- FeTi₃Te₆ (R-3): r2SCAN meta-GGA cell volume per atom 25 Å³ per atom
- CrSnGeO₆ (P4₂nm): r²SCAN+U hydrostatic pressure coefficient of the energy gap 8.0 meV/GPa, calculated band-gap deformation potential dE_g/d ln V -1.89 eV, calculated dE_g^dir/d ln V -1.84 eV, logarithmic volume derivative of the magnetic moment 0.67, bulk modulus 236 GPa
- Mg₂SbN (R-3m): r2SCAN meta-GGA abs(CQ) for Sb 695 MHz, highest nuclear quadrupole resonance frequency of antimony 208 MHz, main component Vzz of the EFG tensor at N 2.14 ×10²¹ V/m², electric field gradient asymmetry η at the nitrogen nucleus 0.00, abs(CQ) for N 1.06 MHz, highest nuclear quadrupole resonance frequency of nitrogen 0.791 MHz
- SrYPuO₆ (P-31c): r2SCAN meta-GGA total magnetic moment per atom 0.1 Bohr magnetons per atom
- Pa₂O₅ (protactinium pentoxide) (C2/c): r2SCAN meta-GGA n-type DOS effective mass 9.1 m0, Nc at room temperature 6.9e+20 cm⁻³, energy distance from the lowest conduction band to the next 0.00 eV, effective mass of a hole (m*h) 0.83 m0, hole density-of-states effective mass 1.1 m0, Nv at room temperature 2.8e+19 cm⁻³
- GaBi (gallium bismuthide) (Fm-3m): r²SCAN+rVV10 calculated band-gap energy 0.0 eV
- TlCu₂O₂ (Imma): r2SCAN meta-GGA hole eff. mass (a direction) 2.1 m0, hole effective mass along [010] 2.8 m0, hole mass parallel to the c-axis 4.8 m0
- KFe₂(PO₄)₂ (P2₁/c): r²SCAN+U O 2p PDOS per atom integrated over occupied states 5.1, DOS-weighted average of E − E_VBM over occupied O 2p states -4.46 eV